Computed values

Calculations on LiW2O4Br5 [Cc] (no spin) with r²SCAN+rVV10 yield a volume of 22.6 Å³ per atom.
Calculations on Rh2Si3Se3 [#148] with r²SCAN+rVV10 yield a volume of 18.5 Å³ per atom.
With r²SCAN+U, we obtain for AgCuF4 [#2] a volume of 13.2 Å³ per atom.
Calculations on AgAlSeS [#9] with HSE06 yield a volume of 23.0 Å³ per atom.